Task: estimate the r2SCAN+rVV10 result for Cd2Sn2SbP3 (space group C2) (absolute temperature 300 K).
Answer: lattice thermal conductivity (a) 8.3 W/(m K), lattice thermal conductivity (b) 7.6 W/(m K) and lattice thermal conductivity (c) 9.1 W/(m K)

Q: What does r2SCAN+rVV10 give for K4HgP2 (space group R-3m)?
A: The vibrational free energy (50 K) is 22 meV/atom, the vibrational free energy (100 K) is 15 meV/atom, the vibrational free energy (200 K) is -12 meV/atom, the vibrational free energy (298 K) is -51 meV/atom, the vibrational free energy (600 K) is -213 meV/atom and the vibrational free energy (1000 K) is -489 meV/atom.

Task: estimate the HSE06 result for NaCoF3 (space group Pnma).
Answer: electronic permittivity 2.18, refractive index 1.48, birefringence 0.004, reflectance below the gap 0.037 and electronic polarisability 3.94 Å³ per formula unit
Experiment gives it a refractive index of 1.455 (at 589 nm).

Task: estimate the r2SCAN result for GaAlS3 (space group Cc).
Answer: strongest Raman line 228 cm-1, strongest Raman line percent of area 51, strongest Raman line efficiency 780 ×10⁻⁹ per cm per sr, total Raman efficiency 1500 ×10⁻⁹ per cm per sr and mean electronic permittivity 4.95